Within HSE06 hybrid DFT, a near-interface Ga dangling bond (3 × N back bonds) with OH added, Si3N4 on polar GaN faces (Si3N4/GaN interface 1, gallium-polar (0001) orientation of the GaN, 0.6 Å into the GaN) (remark: one site in one model; the site was built around H, so may be tight; a lower structure may be missing; the passivant also bonds to other atoms; its depth differs with its charge; not checked against measurements) is found to have an energy of the passivation reaction with O2 and H2 molecules as atom reservoirs, Fermi level at the mid-gap of GaN, exothermic < 0 of -3.91 eV and a ΔEr of passivation by H2O releasing 1/2 H2 (ΔEr < 0 exothermic), EF = midgap of GaN of -1.30 eV.

Within HISS, an N dangling bond (backed by three Ga) with added OH near the interface of Al2O3 on GaN(0001) (Al2O3/GaN interface 2, nitrogen-polar (000-1) orientation of the GaN, 1.3 Å into the GaN) (remark: one site in one model; the site was built around H, so may be tight; a lower structure may be missing; its depth differs with its charge; not checked against measurements) is found to have an energy of the passivation reaction with O2 and H2 molecules as atom reservoirs, Fermi level at the mid-gap of GaN, exothermic < 0 of -1.61 eV and a ΔEr of passivation by H2O releasing 1/2 H2 (ΔEr < 0 exothermic), EF = midgap of GaN of 1.15 eV.